thermal ALD of MoSi2 by sequential MoCl5 and then SiH3CH3 exposures on Mo/Si-terminated tetragonal-phase MoSi2(110), doses: 10 Pa for 2 s then 100 Pa for 10 s, with 5 s purges; a mean-field microkinetic model on rev-vdW-DF2 (worse than guessing on published processes) (remark: this model missed its lab check; some by-products' volatility is assumed; saturation is unsure, as dense layers rebuild the surface; no growth of MoSi2, with solid C favoured; that may be false, as this functional puts deposition too far uphill); net Mo growth per cycle (200 °C): 0.00 atoms/nm²; net Si growth per cycle (200 °C): 0.00 atoms/nm²
molybdenum thermal ALD on Mo(321), precursor Mo(CO)6, second reactant O2, third reactant H2, doses: 10 Pa for 2 s then 100 Pa for 10 s then 100 Pa for 10 s, with 5 s purges; a mean-field microkinetic model on RPBE//rev-vdW-DF2 (worse than guessing on published processes) (remark: this model missed its lab check; every site acts as a step edge in the model; the model has no sink for the precursor's carbon, so any that stays limits growth; saturation is unsure, as dense layers rebuild the surface; unlimited, CVD-like growth from an endless supply of gas; the precursor alone deposits more if its residues can form a compound); net Mo growth per cycle (100 °C): 350 atoms/nm²